crystal & space group & case & functional & remark & result \\
\hline
Rb$_{2}$ZrCl$_{2}$I$_{4}$ & C2/m & hafnium at the zirconium position, 1-in-4 replacement & HSE & - & unit cell dimension a 13.20 Å; lattice parameter b 8.276 Å; lattice constant c 6.789 Å; ⟨d⟩ from the doped site to its 2 NNs 2.425 Å; volume change per atom 0.330 % \\
KInBr$_{3}$ & P$\bar{3}$ & - & HSE & - & unit cell dimension a 8.696 Å; lattice constant c 10.98 Å \\
Pt$_{2}$AgGe & C2/m & - & r²SCAN & - & average volume per atom 16.1 Å³ per atom \\
Sc$_{8}$C$_{4}$N & R$\bar{3}$m & - & HSE & doubtful: the average over energy may be far from the value at the Fermi level itself, and can even change the other way & N(E) within ~0.4 eV of E$_{F}$ 0.393 states/eV per atom \\
D022 TaPd3 & I4/mmm & Au substituting for Pd (site 2 of 2), 1 in 27 & r2SCAN+SOC & - & N(E) within ~0.4 eV of E$_{F}$ 0.368 states/eV per atom \\
MnFe$_{2}$Co$_{2}$Ni$_{7}$ & P4/mmm & - & r²SCAN & - & N(E) within ~0.4 eV of E$_{F}$ 0.602 states/eV per atom; spin polarization ratio near the Fermi energy -49.66 %; maximum local spin moment 3.563 Bohr magnetons \\
Rb2TeN2 & C2/c & O substituting for N, 1 in 12 & GGA-PBEsol & - & total spin magnetic moment of the cell 1 Bohr magnetons; maximum local spin moment 0.297 Bohr magnetons \\
Ca$_{2}$AgAu$_{3}$Si$_{2}$S$_{8}$ & P2 & - & r2SCAN0 & - & median energy of optical transitions 7.659 eV \\
UReB$_{4}$(0 1 0) & Cmmm & 13.9 Å slab & HSE & doubtful: it includes the strain energy of another functional's geometry & γ$_{surf}$ 2.95 J/m^2 \\
CuAl$_{2}$Ru$_{2}$ & P4/m & - & r²SCAN & - & calculated band gap 0.00 eV \\
PbTe$_{2}$(0 0 1) & Pnnm & 11.8 Å slab & rev-vdW-DF2 & - & ionisation energy 4.48 eV \\
TeSO4 & Ima2 & - & HSE & - & energy at which optical absorption first reaches 10 per micrometre 4.631 eV; power reflection coefficient at 589 nm 11.73 %; n at 589 nm 2.042; 589 nm extinction coefficient 0.000; n at 193 nm 2.014; 193 nm extinction coefficient 0.827 \\